DFT results

Sn2TeSe (#26), in the Ge2TeSe lattice by rev-vdW-DF2 => calculated band-gap energy 0.00 eV
Al2Mg3N4 (#15) by DFT-r2SCAN => lattice parameter a 9.878 Å, b 7.230 Å, cell length c 5.435 Å, density 3.129 g/cm³, mean nearest-neighbor separation 1.971 Å, conventional-cell β 90.19 degrees; vs experiment: Al2Mg3N4 (hexagonal): density 3.05 g/cm³
YLaO3 (#156) by PW91 (remark: doubtful: it includes the strain energy of another functional's geometry) => E_form -3.47 eV/atom
ScReC2 (P63/mmc) by PET-OMat-S (machine-learned potential) => lowest ω_opt(Γ) (< 0 if imaginary) 97.42 cm^-1
CoNi3Ge2Si2 (Pm) by AM05 => V/N 12.4 Å³ per atom
TiSnSr2O6 (#87) by SevenNet-l3i5 (machine-learned potential) => E_form -2.68 eV/atom
Ta2ScLuO8 (#3), uniaxial [001] strain of +1.5% by SevenNet-0 (machine-learned potential) => V/N 12.4 Å³ per atom
SnPbBa2O6 (#225) by PW91 => calculated band-gap energy 0.00 eV
BaLaNi2S6 (Fm-3m) by DFT-PBEsol => average DOS within approximately ±0.2 eV of the Fermi level 0.683 states/eV per atom
10H-SiC (#156) by DFT (LDA) => calculated direct gap E_g,dir 3.067 eV; vs experiment: SiC (cubic, F-43m): smallest direct gap 6.0 eV (300 K)
TaTe2 (#194) by PBE+D3(BJ) => density 9.366 g/cm³, mean nearest-neighbor separation 2.789 Å, lattice parameter a 3.625 Å, cell length c 13.59 Å, mean bond length between the Te site and its 3 nearest neighbours 2.789 Å; vs experiment: TaTe2 (monoclinic, C2/m): density 9.16 g/cm³
In3Ga2AlP6 (Cm) by DFT (LDA) => directionally averaged hole effective mass (harmonic mean) 0.189 mₑ
AlGaCu2O4 (#10) by GW (G0W0 from PBE) => calculated direct gap E_g,dir 2.467 eV
Cu2WTi (#25) by EAM (force field) (remark: doubtful: it relaxed to a cell whose proportions differ from the given one's by over 8%; without LO-TO splitting) => highest optical phonon frequency at Γ 258 cm^-1
VLi8O6 (#148) by PBE+U (remark: doubtful) => average DOS within approximately ±0.4 eV of the Fermi level 0.178 states/eV per atom, spin polarisation in the vicinity of the Fermi level 100 %
W2MoHfSi5 (Cm) by DFT-r2SCAN => E_form -0.21 eV/atom
Pt3Fe2Ni (Pmm2) by DFT-PBEsol => E_form -0.16 eV/atom
YAlO3 (#156) by GW (G0W0 from PBE) => calculated band-gap energy 4.45 eV
YC2 (#191), in the YB2 lattice by LDA+SOC => average DOS within approximately ±0.2 eV of the Fermi level 0.458 states/eV per atom, mean magnitude of the group velocity on the Fermi surface 6.449 10⁵ m/s
CuAu-ordered GaInSb2 (#115), uniaxial [110] strain of +1% by PET-OMat-S (machine-learned potential) => strain energy per atom 0.437 meV/atom, longitudinal stress in uniaxial tension (+) or compression (−) 0.404 GPa
Ba2TiTaO6 (P4/mmm), -0.75% biaxial strain in the (001) plane by vdW-DF-cx => average DOS within approximately ±0.2 eV of the Fermi level 0.210 states/eV per atom, strain energy per atom 1.919 meV/atom, average of the two in-plane principal stresses (tension taken as positive) -3.092 GPa
Li2Mg (#227) by DFT-PBEsol => lowest ω_opt(Γ) (< 0 if imaginary) 84.00 cm^-1
B2CS (R3m) by HSE06@PBE => calculated band-gap energy 1.84 eV
thiospinel Cr2ZnS4, uniaxial [001] strain of -1.5% by WC => maximum local spin moment 3.042 μ_B